the gas-phase dissociative ionization e⁻ + AgBr → Ag + Br⁺ + 2 e⁻ was studied in B2GP-PLYP-D3(BJ)//ωB97X-D3(BJ) (remark: not checked against measurements; includes a large, rough spin-orbit shift), where its thermochemical threshold energy at 0 K equals 14.41 eV.
Within B2GP-PLYP-D3(BJ)//ωB97X-D3(BJ), the gas-phase dissociative ionization e⁻ + 2-C5F8 → C2F5⁺ + CF3CC + 2 e⁻ (parent molecule: octafluoro-2-pentyne) (remark: this method's mean absolute error is over its lab check's limit) is found to have a thermochemical threshold energy at 0 K of 14.58 eV.
Within PBE0-D3(BJ)//ωB97X-D3(BJ), the gas-phase dissociative ionization e⁻ + HfCl3(acac) → HfCl2(acac) + Cl⁺ + 2 e⁻ (acac: acetylacetonato) (remark: not checked against measurements) is found to have a thermochemical threshold energy at 0 K of 17.18 eV.
Within ωB97M-V//ωB97X-D3(BJ), the gas-phase reaction e + BH2(AsH3) → BH(AsH3)⁺ + H + 2e with rearrangement of the fragment ion (remark: not checked against measurements; the neutral has a lower form) is found to have a thermochemical threshold energy at 0 K of 10.42 eV.
the formation of the SeF2⁺/O⁻ ion pair in electron collisions with free SeOF2 molecules was studied in B2GP-PLYP-D3(BJ)//ωB97X-D3(BJ) (remark: not checked against measurements), where its thermochemical threshold energy at 0 K equals 12.92 eV.
Within PBE0-D3(BJ)//ωB97X-D3(BJ), the gas-phase dissociative electron attachment e⁻ + Ru(CO)4(NMe3) → Ru(CO)3(NMe3)⁻ + CO (remark: not checked against measurements) is found to have a thermochemical threshold energy at 0 K of 0.55 eV.
Within PBE0-D3(BJ)//ωB97X-D3(BJ), the formation of the WOS⁺/S⁻ ion pair in electron collisions with free WOS2 molecules (remark: not checked against measurements) is found to have a thermochemical threshold energy at 0 K of 10.92 eV.
the formation of the IrOCl⁺/O⁻ ion pair in electron collisions with free IrO2Cl molecules was studied in B2GP-PLYP-D3(BJ)//ωB97X-D3(BJ) (remark: not checked against measurements; spin-contaminated), where its thermochemical threshold energy at 0 K equals 13.88 eV.
the gas-phase ion-pair formation e⁻ + RuH(CO)2 → Ru(CO)2⁺ + H⁻ + e⁻ was studied in B2GP-PLYP-D3(BJ)//ωB97X-D3(BJ) (remark: not checked against measurements), where its thermochemical threshold energy at 0 K equals 9.67 eV.
the Cl-loss channel forming CFClBr⁻ in DEA to gaseous CFCl2Br was studied in ωB97M-V//ωB97X-D3(BJ) (remark: not checked against measurements), where its thermochemical threshold energy at 0 K equals 1.02 eV.
the gas-phase dissociative electron attachment e⁻ + Ga(CH2SiMe3)Cl2 → Ga(CH2SiMe3)Cl + Cl⁻ was studied in B2GP-PLYP-D3(BJ)//ωB97X-D3(BJ) (remark: not checked against measurements), where its thermochemical threshold energy at 0 K equals 0.84 eV.
Within ωB97M-V//ωB97X-D3(BJ), the gas-phase reaction e + Y(SiH3)3 → SiH3⁺ + Y(SiH3)2 + 2e (remark: not checked against measurements) is found to have a thermochemical threshold energy at 0 K of 10.46 eV.